Computed values

α-cristobalite SiO2(101) with 4.9 single silanols per nm², C atom (in C3H9O2Si; bonded to 3 H and Si) of the adsorbed product of the step O-H* + SiMe(OMe)3 → O-SiMe(OMe)2* + MeOH, coverage 0.61 per nm² by PBEsol ΔSCF on r2SCAN+rVV10 geometries (remark: not checked against measurements; the product may have lower forms) → core-level C 1s binding-energy shift (relative to C bonded to 3 H and Si in gaseous SiMe(OMe)3) 0.46 eV
amorphous indium-zinc oxide (2:1 In:Zn), O atom (neighbours Zn at 1.94 Å (which has 4 O), In at 2.15 Å (6 O), Zn at 2.21 Å (5 O), In at 2.23 Å (5 O)), quenched structure 4, no defects, broadening of 1 eV, energy axis shifted so the ZnO peak matches experiment by LAK with a full core hole on r2SCAN geometries (remark: such values missed their lab check; a learned potential made the glass) → onset of the O K-edge absorption (where the cross-section reaches 0.25 Mb) 531.30 eV, centroid of the O K-edge absorption (over 528 to 548 eV) 538.34 eV, peak energy of the O K-edge absorption (1st of 3 peaks) 532.8 eV, peak energy of the O K-edge absorption (2nd of 3 peaks) 538.0 eV, peak energy of the O K-edge absorption (3rd of 3 peaks) 542.9 eV
aqueous-phase ligand substitution step [TiO(H₂O)₅]²⁺ + C₂H₄O₃ ⇄ [Ti(C₂H₃O₃)(OH)(H₂O)₄]²⁺ + H₂O, ligand, in any protonation state: glycolate by ωB97M-V/SMD//B3LYP-D4 with no outer waters (remark: not checked against measurements, and ωB97M-V/SMD's mean absolute error on binding constants is 9.3 log units) → log10 of the equilibrium constant at 25 °C -1.5, standard Gibbs energy of reaction at 25 °C 8.4 kJ/mol
intermediate of the gas-phase ligand exchange Co(Me-amd)2 + BH3 → CoH(Me-amd) + BH2N(C(CH3)(NCH3))(CH3), quartet, with both the old and the new bonds; Me-amd: N,N'-dimethylacetamidinate by ωB97X-D3(BJ) → entropy at 298 K and 1 bar relative to the separated reactants -169.7 J/(mol K), Co-B distance (additional bond between the two reactants) 2.21 Å, Co-B Mayer bond order (additional bond between the two reactants) 0.37, Co-H distance (additional bond between the two reactants) 1.85 Å, Co-H Mayer bond order (additional bond between the two reactants) 0.28, total Hirshfeld charge on the first reactant's atoms 0.22 e
ordered Hf₀.₅Zr₀.₅O₂ (space group Pc), Ta-Sr pair (Ta_{Hf}–Sr_{Hf}), polar orthorhombic phase, Hf and Zr in alternate (001) planes, charge 0, spin 1/2, about C1 symmetry, nucleus: Sr with 8 O at 2.32 to 3.05 Å, part of the defect, 2.33 Å from the atom with the most spin by DD-PBE0 on HSE06 geometries (remark: this charge is never the stable one; the sign means little, as η is near 1) → quadrupole coupling eQVzz/h of ⁸⁷Sr -40.3 MHz
α-Al₂O₃, Zr-N pair (Zr_{Al}–N_{O}), charge +1, spin 1/2, about C1 symmetry, nucleus: Zr with 5 O at 1.97 to 2.17 Å and 1 N at 2.18 Å, part of the defect, 2.18 Å from the atom with the most spin by HSE06 (remark: the isotropic part lacks core polarization) → axial ⁹¹Zr hyperfine coupling b (A∥ = a + 2b) -11.3 MHz
TiSi2 (space group Cmcm), dissolved Ag, rich limits set by the pure elements or spontaneous vacancies, ignoring other compounds by r²SCAN (remark: not checked against measurements) → equilibrium activation energy of diffusion as an interstitial, from its most stable site (Ti-rich) 6.17 eV, equilibrium activation energy of diffusion as an interstitial, from its most stable site (Si-rich) 5.47 eV
thermal ALD of Ru on Ru(10-15) from Ru(dmpd)2, then H2, doses: 10 Pa for 2 s then 100 Pa for 10 s, with 5 s purges, dmpd: 2,4-dimethylpentadienyl by a mean-field microkinetic model on optB88-vdW//rev-vdW-DF2 (worse than guessing on published processes) (remark: this model missed its lab check; every site acts as a step edge in the model; the precursor already loosens a ligand as it lands; the model has no sink for the precursor's carbon, so any that stays limits growth; self-limited growth, with solid C favoured) → net Ru growth per cycle (300 °C) 0.31 atoms/nm², net Ru growth per cycle (400 °C) 0.21 atoms/nm²